| Crystal | Case | Functional | Remark | Work function φ [eV] |
|---|---|---|---|---|
| WMo₂ReS₈ | freestanding sheet | r²SCAN | - | 4.22 |
| ordered GeS₁.₅Te₀.₅ | freestanding sheet, both in-plane lattice constants changed by -1.6% | WC | doubtful | 5.21 |